First-principles data

compound & system & method & remark & result \\
\hline
V_O defect in the Mo(110)–m-HfO2(010)–Mo(110) sandwich & distance to the outermost electrode plane 4.4 Å, interface 1, in HfO2 (monoclinic), coordination 3 Hf, sheet density 9.4×10¹³ cm⁻² & LAK & one site in one model; includes a wider rearrangement of the stack; not checked against measurements & defect formation energy at the electrode Fermi level, referenced to O2 molecules 6.46 eV; ΔE(O at this site → O interstitial inside the metal electrode), negative if downhill 5.84 eV; O transfer energy from this site to the nearer interface (negative = favourable) 1.82 eV \\
Cl at O's lattice site in an m-ZrO2(010) stack between TiN(001) electrodes & 2.3 Å from the terminating plane of the electrode at interface 1, local bonding 1 Ti + 2 Zr, density per area 9.2×10¹³ cm⁻² & PBEsol & one site in one model; includes another atom's leaving its site; not checked against measurements & defect formation energy for electrons exchanged with the electrode Fermi level, with respect to Cl2 and O2 molecules 3.93 eV \\
O vacancy in an W(110)-electrode stack of amorphous HfO2 holding 6.2 more O per nm² & 1.4 Å from the terminating plane of the electrode at interface 2, local bonding 1 Hf + 3 W, density per area 8.8×10¹³ cm⁻² & r2SCAN & one site in one model; not checked against measurements & defect formation energy at the electrode Fermi level, referenced to O2 molecules 4.85 eV; ΔE(O at this site → O interstitial inside the metal electrode), negative if downhill 4.93 eV; O transfer energy from this site to the nearer interface (negative = favourable) 0.53 eV \\
F-substituted O site in an a-Al2O3 stack with TaN(001) electrodes on both sides and 4.8 more O per square nanometre & 2.1 Å from the terminating plane of the electrode at interface 1, local bonding 2 Al + 1 Ta, density per area 8.0×10¹³ cm⁻² & LAK & one site in one model; not checked against measurements & defect formation energy for electrons exchanged with the electrode Fermi level, with respect to F2 and O2 molecules -0.27 eV \\
interstitial O in a stack of monoclinic HfO2(010) between Pt(111) electrodes & 1.9 Å from the electrode's outer plane at interface 1, 9.4×10¹³ per cm² & r2SCAN & one site in one model; not checked against measurements & defect formation energy at the electrode Fermi level, referenced to O2 molecules -2.53 eV \\
O_i in an m-HfO2(001) stack with TiN(111) electrodes on both sides & 0.9 Å from the outermost electrode layer at interface 1, areal density 6.3×10¹³ cm⁻² & PBEsol & one site in one model; not checked against measurements & defect formation energy at the electrode Fermi level, referenced to O2 molecules -5.13 eV \\
silicon substituted for titanium in a stack of orthorhombic Hf0.5Zr0.5O2 sandwiched between TiN(111) electrodes with 5.6 extra oxygen atoms per square nanometer & outermost electrode layer at interface 1, site coordinated by 3 N + 3 O, 6.3×10¹³ cm⁻² & r2SCAN & one site in one model; not checked against measurements & E^f (electrode Fermi level, μ_Si from Si, μ_Ti from hcp Ti) 4.03 eV \\
Ti vacancy in a stack of monoclinic HfO2(001) between Ti3AlC(001) electrodes & in the terminating plane of the electrode at interface 1, site with 4 Al, 1 C and 1 O bonded neighbors, sheet density 7.5×10¹³ cm⁻² & LAK & one site in one model; includes another atom's leaving its site; far spins add noise; not checked against measurements & formation energy at the electrode's Fermi level (against hcp Ti) 2.78 eV \\
Al on Hf's site in a stack of monoclinic HfO2(001) between TaN(001) electrodes & 3.2 Å from the electrode's outer plane at interface 1, in the monoclinic HfO2, at a site bonded to 1 N + 6 O, 7.5×10¹³ per cm² & HSE06 & one site in one model; the defect moves or rebonds away from this site; includes another atom's leaving its site; a hybrid's energy for a metal is a doubtful reference; not checked against measurements & ΔEf at the electrode EF, fcc Al and hcp Hf as chemical-potential references 1.60 eV \\
F at the position of one O atom in amorphous Al2O3 between W(110) electrodes & 1.9 Å from the terminating plane of the electrode at interface 1, local bonding 1 Al + 3 W, density per area 8.8×10¹³ cm⁻² & r2SCAN & one site in one model; not checked against measurements & defect formation energy for electrons exchanged with the electrode Fermi level, with respect to F2 and O2 molecules 0.03 eV \\
Mo on Al's site in a stack of amorphous Al2O3 between Mo(110) electrodes with 6.2 more O per nm² & 1.9 Å from the electrode's outer plane at interface 1, at a site bonded to 5 O, 8.9×10¹³ per cm² & PBEsol & one site in one model; includes another atom's leaving its site; includes a wider rearrangement of the stack; not checked against measurements & formation energy at the electrode's Fermi level (against bcc Mo and fcc Al) 1.95 eV \\
O vacancy (V_O) in an MIM stack of amorphous SiO2 with TaN(001) electrodes, 4.0 more O atoms/nm² & 2.2 Å from the terminating plane of the electrode at interface 1, local bonding 1 Si + 1 Ta, density per area 8.0×10¹³ cm⁻² & r2SCAN & one site in one model; not checked against measurements & defect formation energy at the electrode Fermi level, referenced to O2 molecules 6.20 eV; O transfer energy from this site to the nearer interface (negative = favourable) 2.51 eV \\
F interstitial in a metal–insulator–metal stack of amorphous HfO2 with Ru(0001) electrodes & 2.7 Å deep in the electrode from interface 1, areal density 10.5×10¹³ cm⁻² & LAK & one site in one model; far spins add noise; not checked against measurements & defect formation energy at the electrode Fermi level, referenced to F2 molecules 2.55 eV \\
H_i in the Mo(110)/a-SiO2/Mo(110) stack with 1.8 excess O per nm² & 1.0 Å from the outermost electrode layer at interface 1, areal density 8.9×10¹³ cm⁻² & PBEsol & one site in one model; not checked against measurements & defect formation energy at the electrode Fermi level, referenced to H2 molecules -0.82 eV \\
N-substituted O site in an a-Al2O3 stack with TiN(001) electrodes on both sides and 5.2 more O per square nanometre & in amorphous Al2O3, 9.0 Å from the outermost electrode layer at interface 1, site with 3 Al nearest neighbours, areal density 8.6×10¹³ cm⁻² & LAK & one site in one model; not checked against measurements & defect formation energy for electrons exchanged with the electrode Fermi level, with respect to N2 and O2 molecules 5.05 eV \\
interstitial oxygen atom in a metal–insulator–metal structure of orthorhombic Hf0.5Zr0.5O2 and W(001) electrodes & 6.6 Å from the electrode's outer plane at interface 1, in the orthorhombic Hf0.5Zr0.5O2, 7.5×10¹³ per cm² & r2SCAN & one site in one model; the defect moves or rebonds away from this site; includes a wider rearrangement of the stack; only one void was searched; not checked against measurements & defect formation energy at the electrode Fermi level, referenced to O2 molecules -5.11 eV \\